Simulation summary

crystal  case  theory  remark  energy of the adsorbed products relative to the separated reactants [eV]
clean TiN(100)  reaction Ru(acac)2(CO)2 → Ru(acac)(CO)2* + acac* (Ru(acac)2(CO)2 = bis(acetylacetonato)dicarbonylruthenium), 1.78 nm² cell  r²SCAN+rVV10  not checked against measurements  -4.28